Task: estimate the r2SCAN+rVV10 result for Mo0.75W0.25S2/PtTe2 bilayer.
Answer: E_bind 16.0 meV/Å^2, interlayer separation 3.55 Å and potential step due to the interface dipole 0.108 eV

Q: What does r2SCAN+rVV10 give for SnS/WSe2 bilayer?
A: The E_bind is 19.0 meV/Å^2, the interlayer separation is 3.42 Å and the potential step due to the interface dipole is 0.0276 eV.

Task: estimate the r2SCAN+rVV10 result for WTeS/PtSe2 bilayer.
Answer: E_bind 16.2 meV/Å^2, interlayer separation 3.37 Å and potential step due to the interface dipole 0.0125 eV

Q: What does r2SCAN+rVV10 give for PtSeS/WTeS bilayer?
A: The E_bind is 16.2 meV/Å^2, the interlayer separation is 3.31 Å and the potential step due to the interface dipole is 0.0321 eV.

Q: What does r2SCAN+rVV10 give for Mo0.5W0.5S2/ZrSe2 bilayer?
A: The E_bind is 15.6 meV/Å^2, the interlayer separation is 3.40 Å and the potential step due to the interface dipole is -0.0354 eV.

Q: What does r2SCAN+rVV10 give for MoSTe/BiOI bilayer (remark: unreliable, as it has next to no gap)?
A: The E_bind is 14.1 meV/Å^2, the interlayer separation is 3.89 Å and the potential step due to the interface dipole is -0.209 eV.

Task: estimate the r2SCAN+rVV10 result for CdCl2/WSTe bilayer.
Answer: E_bind 12.6 meV/Å^2, interlayer separation 3.66 Å and potential step due to the interface dipole -0.0330 eV

Q: What does r2SCAN+rVV10 give for LaOCl/PtO2 bilayer?
A: The E_bind is 13.0 meV/Å^2, the interlayer separation is 2.94 Å and the potential step due to the interface dipole is -0.0910 eV.

Task: estimate the r2SCAN+rVV10 result for MoSTe/Bi2Se3 bilayer (remark: unreliable, as it has next to no gap).
Answer: E_bind 16.1 meV/Å^2, interlayer separation 3.62 Å and potential step due to the interface dipole -0.419 eV

Q: What does r2SCAN+rVV10 give for PbFI/InSe bilayer?
A: The E_bind is 10.3 meV/Å^2, the interlayer separation is 3.63 Å and the potential step due to the interface dipole is -0.0538 eV.

Q: What does r2SCAN+rVV10 give for BiOBr/ZrSe2 bilayer?
A: The E_bind is 11.9 meV/Å^2, the interlayer separation is 3.45 Å and the potential step due to the interface dipole is -0.0689 eV.

Q: What does r2SCAN+rVV10 give for MoO3/PtSe2 bilayer (remark: unreliable, as it has next to no gap)?
A: The E_bind is 10.9 meV/Å^2 and the interlayer separation is 3.00 Å.

Q: What does r2SCAN+rVV10 give for MgBr2 on PtSeS?
A: The E_bind is 11.1 meV/Å^2, the interlayer separation is 3.52 Å and the potential step due to the interface dipole is -0.114 eV.

Q: What does r2SCAN+rVV10 give for ZrSe2/SiH bilayer?
A: The E_bind is 8.71 meV/Å^2, the interlayer separation is 2.71 Å and the potential step due to the interface dipole is 0.0416 eV.

Task: estimate the r2SCAN+rVV10 result for HfSe2 on GaSe.
Answer: E_bind 12.9 meV/Å^2, interlayer separation 3.51 Å and potential step due to the interface dipole 0.0706 eV

Q: What does r2SCAN+rVV10 give for MgBr2/phosphorene bilayer?
A: The E_bind is 12.3 meV/Å^2, the interlayer separation is 3.58 Å and the potential step due to the interface dipole is -0.119 eV.

Q: What does r2SCAN+rVV10 give for ZrNCl/MoTe2 bilayer?
A: The E_bind is 14.0 meV/Å^2, the interlayer separation is 3.63 Å and the potential step due to the interface dipole is -0.0972 eV.

Q: What does r2SCAN+rVV10 give for In2Se3-tet/BiI3 bilayer?
A: The E_bind is 10.1 meV/Å^2, the interlayer separation is 3.65 Å and the potential step due to the interface dipole is 0.0175 eV.

Task: estimate the r2SCAN+rVV10 result for ZrSeS/MoTeSe bilayer.
Answer: E_bind 15.3 meV/Å^2, interlayer separation 3.38 Å and potential step due to the interface dipole 0.0559 eV

Q: What does r2SCAN+rVV10 give for CdBr2 on BiTeBr?
A: The E_bind is 9.08 meV/Å^2, the interlayer separation is 3.46 Å and the potential step due to the interface dipole is -0.00819 eV.

Q: What does r2SCAN+rVV10 give for LaOBr/ZrSeS bilayer?
A: The E_bind is 11.3 meV/Å^2, the interlayer separation is 3.43 Å and the potential step due to the interface dipole is -0.0796 eV.

Task: estimate the r2SCAN+rVV10 result for WS2 on GeBi2Te4.
Answer: E_bind 15.8 meV/Å^2, interlayer separation 3.52 Å and potential step due to the interface dipole 0.0456 eV

Q: What does r2SCAN+rVV10 give for Bi2Te2Se/InSe bilayer?
A: The E_bind is 12.7 meV/Å^2, the interlayer separation is 3.54 Å and the potential step due to the interface dipole is -0.0400 eV.

Q: What does r2SCAN+rVV10 give for ZrS3/GaSe bilayer?
A: The E_bind is 14.2 meV/Å^2, the interlayer separation is 3.49 Å and the potential step due to the interface dipole is -0.00345 eV.